Computed values

Q: What does r2SCAN+rVV10 give for the (31-2) facet of SbS2 (C2/m)?
A: The surface energy is 0.39 J/m².